Computed values

Within r2SCAN meta-GGA, MgCu5Au7 (Imm2, no. 44) is found to have a g(E_F) of 0.28 per eV per atom.
Within r2SCAN meta-GGA, Sc3Ag2In (P4/mmm, no. 123) is found to have a g(E_F) of 0.71 per eV per atom.
CrAu14Zn (Amm2) was studied in r2SCAN meta-GGA, where its g(E_F) equals 0.31 per eV per atom.
Within r2SCAN meta-GGA, LaZn3Al (Cmme) is found to have a g(E_F) of 0.47 per eV per atom.
Within r2SCAN meta-GGA, La3Ag9Ga2 (Immm, no. 71) is found to have a g(E_F) of 0.52 per eV per atom.
La12Ru6Bi (Im-3, no. 204) was studied in r2SCAN meta-GGA, where its g(E_F) equals 1.03 per eV per atom.
BaPdPtAs2 (I4/mmm) was studied in r2SCAN meta-GGA, where its g(E_F) equals 0.39 per eV per atom.
Mg2Cu3Al (P63/mmc, no. 194) was studied in r2SCAN meta-GGA, where its g(E_F) equals 0.27 per eV per atom.
Within r2SCAN meta-GGA, Ba5PdAg (P21/m, no. 11) is found to have a g(E_F) of 0.61 per eV per atom.
Within r2SCAN meta-GGA, Sc4AsTe3 (Cmmm) is found to have a g(E_F) of 0.54 per eV per atom.
Within r2SCAN meta-GGA, MgRuGa2 (Cmcm, no. 63) is found to have a g(E_F) of 0.28 per eV per atom.
Within r2SCAN meta-GGA, Hf4Ru7Si6 (Im-3m, no. 229) is found to have a g(E_F) of 0.38 per eV per atom.